Calculated properties

compound; space group; system; method; remark; result
Ta2MoWCo8; P-4m2; -; MS2; doubtful: it includes the strain energy of another functional's geometry; formation energy -0.06 eV per atom
Sr2Cu2Al; R-3m; biaxially strained by -1.2% in the (0001) plane; DFT-r2SCAN; -; "density of states within about 0.2 eV of the Fermi level 0.644 states/eV per atom; mean in-plane stress, positive in tension -1.467 GPa"